First-principles data

Crystal	Symmetry	Case	Theory	Electron affinity χ [eV]
Zr2NiS4	Cm	(010) facet, t_film = 5.5 Å	r²SCAN+rVV10	4.4
BaAgSeF	P4/nmm	(100) facet, t_film = 4.3 Å	DFT-r2SCAN	2.7
Zn3SeTe2	Cc	(010) surface, 12.6 Å film	DFT-HSE06	3.4
ordered Hf0.75Zr0.25S2	-	tellurium incorporated on the sulfur sublattice (next to 2 Hf and 1 Zr) in a sheet, substituted fraction x = 1/24	TPSS	5.2